{"compound": "ScSb3SeTe5", "space_group": "Cm", "method": "PBE+D3(BJ)", "E_f [eV per atom]": -0.4}
{"compound": "altaite (lead telluride)", "system": "(110)-oriented surface, d_slab = 18.6 Å", "method": "DFT (PBE)", "mean distance to the closest neighbouring atom [angstrom]": 3.119, "film thickness (nucleus to nucleus) [angstrom]": 16.63, "closest atom–atom distance [angstrom]": 3.081}
{"compound": "hexagonal tantalum lead selenide (TaPbSe2)", "space_group": "#187", "method": "PET-OMAD-S (machine-learned potential)", "E_f [eV per atom]": -0.7}
{"compound": "In3AlP4", "space_group": "Cm", "method": "DFT (PBEsol)", "average electron effective mass [mₑ]": 0.09}
{"compound": "cubic sulfur", "space_group": "#221", "method": "AM05", "bulk modulus [GPa]": 93, "observed": "S (amorphous, glassy): bulk modulus 7.9 GPa (273 K)"}
{"compound": "NiPt intermetallic", "system": "(100) film, slab thickness ca. 9 Å, Miller indices {111} in the underlying cubic lattice, Cu substitution at the outermost Pt positions", "method": "DFT (PBE)", "theoretical energy gap [eV]": 0.0}
{"compound": "trigonal cadmium zinc telluride (CdZn2Te3)", "space_group": "#156", "system": "(11-20)-oriented surface, d_slab = 8.9 Å", "method": "HSE06@PBE", "theoretical min. direct gap [eV]": 2.291}
{"compound": "rhombohedral lanthanum silver fluoride (LaAgF4)", "space_group": "#166", "method": "SevenNet-l3i5 (machine-learned potential)", "bulk modulus [GPa]": 56}
{"compound": "trigonal Ga3PAsSb", "space_group": "#156", "system": "(11-20)-oriented surface, d_slab = 8.1 Å", "method": "PET-OMat-S (machine-learned potential)", "surface energy [J m⁻²]": 0.5}
{"compound": "trigonal Ti3Ir3GeSi2", "space_group": "#143", "system": "neutral Ir-on-Si antisite (next to 6 Ir and 3 Ti), 27-atom cell, chemical potentials of the pure elements", "method": "vdW-DF-C09", "remark": "doubtful: it includes the strain energy of another functional's geometry", "formation energy [eV]": 1.7}
{"compound": "hexagonal TaMoCN", "space_group": "#187", "system": "B incorporated on the C sublattice, doped with 25% boron", "method": "DFT (PBEsol)", "density of states within about 0.4 eV of the Fermi energy [states/eV per atom]": 0.523}
{"compound": "La2Cl3Br3", "space_group": "Pm", "method": "PET-OMat-S+D3(BJ) (machine-learned potential)", "bulk modulus [GPa]": 33}
{"compound": "orthorhombic ordered W0.75Mo0.25O3", "space_group": "#25", "system": "Nb incorporated on the W sublattice (site 2 of 2), substitution level 1/6", "method": "PET-OMAD-S (machine-learned potential)", "substitutional energy [eV]": -0.2}
{"compound": "FeS", "space_group": "P4/nmm", "method": "PBE+D3(BJ)", "density of states within about 0.2 eV of the Fermi energy [states/eV per atom]": 0.538, "Fermi velocity averaged over the Fermi surface [10⁵ m/s]": 3.060}
{"compound": "trigonal indium gallium aluminum oxide (InGaAl2O6)", "space_group": "#164", "system": "(10-10)-oriented surface, d_slab = 8.2 Å", "method": "DFT (PBE)", "remark": "doubtful: it includes the strain energy of another functional's geometry", "surface energy [J m⁻²]": 0.9}
{"compound": "rock-salt PbSe", "space_group": "Fm-3m", "system": "Au substituting for Pb, 1 in 16", "method": "r2SCAN meta-GGA", "remark": "doubtful: the moment doesn't fit the electron count, so bands are partly filled on this k-mesh", "total magnetization of the cell [μ_B]": 0.524, "maximum site-projected spin moment [μ_B]": 0.089}
{"compound": "trigonal ordered Mg0.5Cd0.5Te", "space_group": "#156", "system": "(11-20)-oriented surface, d_slab = 4.5 Å", "method": "DFT (PBE)", "theoretical energy gap [eV]": 3.0}
{"compound": "rhombohedral zirconium niobium carbide (ZrNbC2)", "space_group": "#166", "method": "DFT (PBE)", "density of states within about 0.4 eV of the Fermi energy [states/eV per atom]": 0.315}
{"compound": "HfO2", "space_group": "P42/nmc", "system": "(100) surface, 5.4 Å film", "method": "DFT (PBE)", "conduction band minimum below the vacuum level [eV]": 2.2, "observed": "HfO2 (phase not stated): electron affinity 2.5 eV"}
{"compound": "monoclinic In6PAs5", "space_group": "#6", "method": "DFT (PBEsol)", "cell volume per atom [Å^3/atom]": 28}
{"compound": "rhombohedral ordered Sn0.25Si0.25Ge0.5", "space_group": "#160", "system": "(11-20)-oriented surface, slab thickness 8.2 Å, H-passivated", "method": "DFT (PBE)", "theoretical min. direct gap [eV]": 1.160}
{"compound": "tetragonal SrCaPBr", "space_group": "#123", "system": "(110)-oriented surface, d_slab = 9.2 Å", "method": "revPBE+D3", "remark": "doubtful: it includes the strain energy of another functional's geometry", "surface energy [J m⁻²]": 0.4}
{"compound": "cubic cesium hexafluoroaluminate", "space_group": "#225", "system": "(110)-oriented surface, d_slab = 13.0 Å", "method": "r2SCAN+rVV10", "IP [eV]": 6.8}
{"compound": "tetragonal magnesium tin lead oxide (Mg6SnPbO2)", "space_group": "#139", "method": "r2SCAN+rVV10", "density of states within about 0.4 eV of the Fermi energy [states/eV per atom]": 0.101}